| crystal | system | method | share of the mode's kinetic energy (on the defect's Li) | share of the mode's kinetic energy (on an N 1.96 Å from the defect's Li, the higher in share of 2 such) | share of the mode's kinetic energy (on an N 1.96 Å from the defect's Li, the lower in share of 2 such) | share of the mode's kinetic energy (on an N 1.97 Å from the defect's Li) | angle of the motion from the c axis (for the defect's Li) [degrees] |
|---|---|---|---|---|---|---|---|
| GaN | B-for-Ga substitution next to a Li-for-Ga substitution, charge -1, C1 symmetry, local vibrational mode: the 8th highest of 9, in a phonon gap | r2SCAN | 0.27 | 0.22 | 0.11 | 0.03 | 21 |